| Formula | Space group | Theory | Tc (isotropic Migdal–Eliashberg) [K] |
|---|---|---|---|
| ScPtAl2 | No. 63 | isotropic Eliashberg theory in r2SCAN | 0.0 |